DFT results

compound, space group, system, functional, remark, result
PbGaCu₆, #25, -2% uniaxial strain along [100], GGA-PBEsol, -, a-axis lattice constant 4.128 Å; b lattice parameter 5.663 Å; unit-cell parameter c 4.641 Å; ρ_calc 10.07 g/cm³; nearest-neighbor distance averaged over all atoms 2.549 Å; distance from gallium to the closest atom in its first coordination shell 2.553 Å
Pt₂MoTaSe₈, #187, +0.8% uniaxial strain along [1-100], r²SCAN+rVV10, -, a-axis lattice constant 3.475 Å; unit-cell parameter c 25.00 Å; ρ_calc 8.292 g/cm³; nearest-neighbor distance averaged over all atoms 2.551 Å; distance from selenium to the closest atom in its first coordination shell 2.502 Å; largest Se–ligand distance in the first coordination shell 2.601 Å
WO3, Pm-3m, -, r2SCAN meta-GGA, doubtful, shortest W nearest-neighbor distance 1.904 Å
GaIn₃O₆, #146, "-3% biaxial strain in the (0001) plane, other dimensions held", GGA-PBEsol, -, nearest-neighbor distance averaged over all atoms 2.003 Å; distance from indium to the closest atom in its first coordination shell 2.066 Å; largest In–ligand distance in the first coordination shell 2.229 Å